{"compound": "CaPt2SnO6", "space_group": "#10", "system": "temperature: 300", "method": "Boltzmann equation in the hybrid HSE06", "mean lattice thermal conductivity at 300 K by the Boltzmann equation in HSE06 [W/(m K)]": 30.42, "lattice thermal conductivity in HSE06 at 300 K in the worst direction [W/(m K)]": 24.63, "ratio of the lattice thermal conductivity in HSE06 at 300 K in the best direction to that in the worst": 1.4, "mean width of the phonons, as a share of their frequency, in HSE06 at 300 K [%]": 0.9, "share of the lattice thermal conductivity that is tunnelling between modes at 300 K by the Boltzmann equation in HSE06 [%]": 0.66}
{"compound": "NiGeO3", "space_group": "#12", "system": "temperature: 300", "method": "Boltzmann equation in the hybrid HSE06", "remark": "without scattering by spins", "mean lattice thermal conductivity at 300 K by the Boltzmann equation in HSE06 [W/(m K)]": 21.12, "lattice thermal conductivity in HSE06 at 300 K in the worst direction [W/(m K)]": 10.06, "ratio of the lattice thermal conductivity in HSE06 at 300 K in the best direction to that in the worst": 3.2}
{"compound": "BaAu2SiTe4", "space_group": "#23", "system": "temperature: 300", "method": "Boltzmann equation in the hybrid HSE06", "mean lattice thermal conductivity at 300 K by the Boltzmann equation in HSE06 [W/(m K)]": 0.45, "lattice thermal conductivity in its worst direction at 300 K by the Boltzmann equation in HSE06 [W/(m K)]": 0.22, "ratio of the best direction's lattice thermal conductivity to the worst's at 300 K by the Boltzmann equation in HSE06": 2.97, "mean width of the phonons, as a share of their frequency, at 300 K by the Boltzmann equation in HSE06 [%]": 5.81, "share of the lattice thermal conductivity that is tunnelling between modes at 300 K by the Boltzmann equation in HSE06 [%]": 16.29}
{"compound": "4H-SiC", "system": "temperature: 300", "lab value": "thermal conductivity = 5 W/(cm K) (4H)", "method": "Boltzmann equation in the hybrid HSE06", "mean lattice thermal conductivity at 300 K by the Boltzmann equation in HSE06 [W/(m K)]": 434.61, "lattice thermal conductivity in its worst direction at 300 K by the Boltzmann equation in HSE06 [W/(m K)]": 366.75, "ratio of the best direction's lattice thermal conductivity to the worst's at 300 K by the Boltzmann equation in HSE06": 1.28, "mean width of the phonons, as a share of their frequency, at 300 K by the Boltzmann equation in HSE06 [%]": 0.12, "share of the lattice thermal conductivity that is tunnelling between modes at 300 K by the Boltzmann equation in HSE06 [%]": 0.08}
{"compound": "ZnBe4Te4Se", "space_group": "#160", "system": "temperature: 300", "method": "Boltzmann equation in the hybrid HSE06", "mean lattice thermal conductivity at 300 K by the Boltzmann equation in HSE06 [W/(m K)]": 30.55, "lattice thermal conductivity in its worst direction at 300 K by the Boltzmann equation in HSE06 [W/(m K)]": 18.88, "ratio of the best direction's lattice thermal conductivity to the worst's at 300 K by the Boltzmann equation in HSE06": 1.93, "mean width of the phonons, as a share of their frequency, at 300 K by the Boltzmann equation in HSE06 [%]": 0.40, "share of the lattice thermal conductivity that is tunnelling between modes at 300 K by the Boltzmann equation in HSE06 [%]": 0.00}
{"compound": "BeScAlTiO6", "space_group": "Pna21", "system": "temperature: 300", "method": "Boltzmann equation in the hybrid HSE06", "mean lattice thermal conductivity at 300 K by the Boltzmann equation in HSE06 [W/(m K)]": 9.26, "lattice thermal conductivity in its worst direction at 300 K by the Boltzmann equation in HSE06 [W/(m K)]": 8.13, "ratio of the best direction's lattice thermal conductivity to the worst's at 300 K by the Boltzmann equation in HSE06": 1.22, "mean width of the phonons, as a share of their frequency, at 300 K by the Boltzmann equation in HSE06 [%]": 1.38, "share of the lattice thermal conductivity that is tunnelling between modes at 300 K by the Boltzmann equation in HSE06 [%]": 9.07}
{"compound": "BaSrScGaO5", "space_group": "Cc", "system": "temperature: 300", "method": "Boltzmann equation in the hybrid HSE06", "mean lattice thermal conductivity at 300 K by the Boltzmann equation in HSE06 [W/(m K)]": 2.43, "lattice thermal conductivity in its worst direction at 300 K by the Boltzmann equation in HSE06 [W/(m K)]": 2.02, "ratio of the best direction's lattice thermal conductivity to the worst's at 300 K by the Boltzmann equation in HSE06": 1.34, "mean width of the phonons, as a share of their frequency, in HSE06 at 300 K [%]": 3.5, "share of the lattice thermal conductivity that is tunnelling between modes at 300 K by the Boltzmann equation in HSE06 [%]": 20.89}
{"compound": "NiPtS2Br2", "space_group": "#164", "system": "temperature: 300", "method": "Boltzmann equation in the hybrid HSE06+D3", "remark": "without scattering by spins", "mean lattice thermal conductivity at 300 K by the Boltzmann equation in HSE06 [W/(m K)]": 29.85, "lattice thermal conductivity in its worst direction at 300 K by the Boltzmann equation in HSE06 [W/(m K)]": 0.63, "ratio of the best direction's lattice thermal conductivity to the worst's at 300 K by the Boltzmann equation in HSE06": 70.41}
{"compound": "KGa5SnAsP5", "space_group": "#156", "system": "temperature: 300", "method": "Boltzmann equation in the hybrid HSE06", "mean lattice thermal conductivity at 300 K by the Boltzmann equation in HSE06 [W/(m K)]": 10.95, "lattice thermal conductivity in HSE06 at 300 K in the worst direction [W/(m K)]": 1.70, "ratio of the lattice thermal conductivity in HSE06 at 300 K in the best direction to that in the worst": 9.2, "mean width of the phonons, as a share of their frequency, in HSE06 at 300 K [%]": 0.7, "share of the lattice thermal conductivity that is tunnelling between modes at 300 K by the Boltzmann equation in HSE06 [%]": 0.90}
{"compound": "ordered ZnSe0.2S0.8", "space_group": "#82", "system": "temperature: 300", "method": "Boltzmann equation in the hybrid HSE06", "mean lattice thermal conductivity at 300 K by the Boltzmann equation in HSE06 [W/(m K)]": 22.81, "lattice thermal conductivity in its worst direction at 300 K by the Boltzmann equation in HSE06 [W/(m K)]": 21.58, "ratio of the best direction's lattice thermal conductivity to the worst's at 300 K by the Boltzmann equation in HSE06": 1.09, "mean width of the phonons, as a share of their frequency, at 300 K by the Boltzmann equation in HSE06 [%]": 1.60, "share of the lattice thermal conductivity that is tunnelling between modes at 300 K by the Boltzmann equation in HSE06 [%]": 1.00}
{"compound": "ordered Ga0.25Al0.75N", "space_group": "#115", "system": "temperature: 300, grain: 20", "method": "Boltzmann equation in the hybrid HSE06", "mean lattice thermal conductivity at 300 K by the Boltzmann equation in HSE06 [W/(m K)]": 129.12, "lattice thermal conductivity in its worst direction at 300 K by the Boltzmann equation in HSE06 [W/(m K)]": 81.01, "ratio of the best direction's lattice thermal conductivity to the worst's at 300 K by the Boltzmann equation in HSE06": 1.89, "mean width of the phonons, as a share of their frequency, at 300 K by the Boltzmann equation in HSE06 [%]": 0.20, "share of the lattice thermal conductivity that is tunnelling between modes at 300 K by the Boltzmann equation in HSE06 [%]": 0.00, "mean lattice thermal conductivity in HSE06 at 300 K in grains of 20 nm [W/(m K)]": 19.5}
{"compound": "ZnPt2O5", "space_group": "#31", "system": "temperature: 300", "method": "Boltzmann equation in the hybrid HSE06", "mean lattice thermal conductivity at 300 K by the Boltzmann equation in HSE06 [W/(m K)]": 30.02, "lattice thermal conductivity in its worst direction at 300 K by the Boltzmann equation in HSE06 [W/(m K)]": 12.25, "ratio of the best direction's lattice thermal conductivity to the worst's at 300 K by the Boltzmann equation in HSE06": 4.65, "mean width of the phonons, as a share of their frequency, at 300 K by the Boltzmann equation in HSE06 [%]": 0.68, "share of the lattice thermal conductivity that is tunnelling between modes at 300 K by the Boltzmann equation in HSE06 [%]": 0.58}
{"compound": "BeGa2O4", "space_group": "I-42d", "system": "temperature: 300", "method": "Boltzmann equation in the hybrid HSE06", "mean lattice thermal conductivity at 300 K by the Boltzmann equation in HSE06 [W/(m K)]": 26.09, "lattice thermal conductivity in HSE06 at 300 K in the worst direction [W/(m K)]": 25.5, "ratio of the best direction's lattice thermal conductivity to the worst's at 300 K by the Boltzmann equation in HSE06": 1.06, "mean width of the phonons, as a share of their frequency, at 300 K by the Boltzmann equation in HSE06 [%]": 0.61, "share of the lattice thermal conductivity that is tunnelling between modes at 300 K by the Boltzmann equation in HSE06 [%]": 1.34}
{"compound": "Ba7PbMn6O20", "space_group": "#8", "system": "temperature: 300", "method": "Boltzmann equation in the hybrid HSE06", "remark": "without scattering by spins", "mean lattice thermal conductivity at 300 K by the Boltzmann equation in HSE06 [W/(m K)]": 1.42, "lattice thermal conductivity in its worst direction at 300 K by the Boltzmann equation in HSE06 [W/(m K)]": 0.81, "ratio of the best direction's lattice thermal conductivity to the worst's at 300 K by the Boltzmann equation in HSE06": 2.45}
{"compound": "Cu3OF4", "space_group": "#15", "system": "temperature: 300", "method": "Boltzmann equation in the hybrid HSE06", "remark": "without scattering by spins", "mean lattice thermal conductivity at 300 K by the Boltzmann equation in HSE06 [W/(m K)]": 4.57, "lattice thermal conductivity in its worst direction at 300 K by the Boltzmann equation in HSE06 [W/(m K)]": 1.89, "ratio of the best direction's lattice thermal conductivity to the worst's at 300 K by the Boltzmann equation in HSE06": 4.08}
{"compound": "Si5C2N4", "space_group": "#157", "system": "temperature: 300, grain: 20", "method": "Boltzmann equation in the hybrid HSE06", "mean lattice thermal conductivity at 300 K by the Boltzmann equation in HSE06 [W/(m K)]": 224.38, "lattice thermal conductivity in its worst direction at 300 K by the Boltzmann equation in HSE06 [W/(m K)]": 222.54, "ratio of the best direction's lattice thermal conductivity to the worst's at 300 K by the Boltzmann equation in HSE06": 1.02, "mean width of the phonons, as a share of their frequency, at 300 K by the Boltzmann equation in HSE06 [%]": 0.16, "share of the lattice thermal conductivity that is tunnelling between modes at 300 K by the Boltzmann equation in HSE06 [%]": 0.24, "mean lattice thermal conductivity in HSE06 at 300 K in grains of 20 nm [W/(m K)]": 18.5}